First-principles data

Cs₃InI₄ (space group R3m, no. 160)
functional: r2SCAN+rVV10
density: 4.68 g/cm³
energy above competing phases: 25 meV/atom
cohesive energy: 2.79 eV/atom